compound & symmetry & case & theory & remark & ²⁹Si a$_{iso}$ [MHz] & b(²⁹Si) (A∥ = a + 2b) [MHz] \\
\hline
3C-SiC & F-43m & Ag on Si's site, 3C polytype, charge -1, spin 1, about C3v symmetry, nucleus: Si with 4 C at 1.84 to 1.90 Å, 1.84 Å from the atom with the most spin, mean of 6 alike & DFT-HSE06 & the isotropic part lacks core polarization & 8.04 & -0.30 \\
diamond cubic Si & Fd-3m & Sb on Si's site next to Te on Si's site, charge 0, spin 1/2, about C3v symmetry, nucleus: Si with 4 Si at 2.35 to 2.36 Å, 5.72 Å from the atom with the most spin, mean of 6 alike & PBEsol on HSE06 geometries & the cell is far too small for this state; the isotropic part lacks core polarization & -21.3 & -0.25 \\